Simulation summary

dried amorphous SiO2, with strained, exposed Si and 1.4 free OH per nm², C atom (in C5H13AlO; bonded to 3 H and Al; one of 2 alike) of reacted AlMe2(OiPr) (inserted into a surface Si-O bond), coverage 0.69 per nm²
functional: HSE06 ΔSCF on r2SCAN+rVV10 geometries
remark: its lab check passed, but had no case like this; one small patch, and a learned potential made the glass; the surface is metastable, as it has a lower form; other products may be lower
binding energy E_b of the carbon 1s level with respect to the vacuum level of the surface without adsorbates (calibrated to one measured line): 289.03 eV